Crystal; Space group; Functional; Result
Mg2Cu3Ga2; No. 12; r²SCAN; "mean Bader effective charge QB of Mg 1.59 e; mean Bader effective charge QB of Cu -0.59 e; mean Bader effective charge QB of Ga -0.70 e"
Pd6Cu2Ag; P-6m2; r²SCAN; "minimum palladium–copper bond distance d_min 2.61 Å; distance between nearest palladium atoms 2.64 Å; distance between nearest silver atoms 2.73 Å"
Mg2Sc3TiS8; R-3m; r²SCAN; "effective density of states at the valence band edge at 300 K 4.3e+20 cm^-3; E(VB) − E(VB−1) in the spin channel of the valence-band maximum 1.56 eV; energy separation between the spin-up and spin-down valence-band maxima 1.39 eV"
Ba2SnSe2S2; No. 11; r²SCAN+rVV10; "barium 5p occupation number per atom 6.0; centre of gravity of the occupied Ba 5p states with respect to the top of the valence band -12.39 eV; tin 5s occupation number per atom 1.2; centre of gravity of the occupied Sn 5s states with respect to the top of the valence band -8.21 eV; tin 5p occupation number per atom 2.2; selenium 4p occupation number per atom 5.0"
BaPdCuIn; No. 160; r²SCAN; "orbital-resolved DOS at EF for Ba 5d (eV⁻¹ per Ba atom) 0.55; orbital-resolved DOS at EF for Pd 4d (eV⁻¹ per Pd atom) 0.25; orbital-resolved DOS at EF for Cu 3d (eV⁻¹ per Cu atom) 0.11; orbital-resolved DOS at EF for In 5s (eV⁻¹ per In atom) 0.050; orbital-resolved DOS at EF for In 5p (eV⁻¹ per In atom) 0.97"
K6AuI5; No. 12; r²SCAN+rVV10; "energy above the hull (EAH) 27 meV/atom; cohesive energy per atom 2.81 eV per atom; volumetric mass density 3.53 g/cm^3; heat of formation with spin-orbit effects included -1.405 eV per atom"
Y3Co4Ge4; No. 71; r²SCAN; "orbital-resolved DOS at EF for Y 4d (eV⁻¹ per Y atom) 0.56; orbital-resolved DOS at EF for Co 3d (eV⁻¹ per Co atom) 0.80; orbital-resolved DOS at EF for Ge 4s (eV⁻¹ per Ge atom) 0.016; orbital-resolved DOS at EF for Ge 4p (eV⁻¹ per Ge atom) 0.36"
RbGa(SeO4)2; No. 12; r²SCAN; V/N 15 Å³ per atom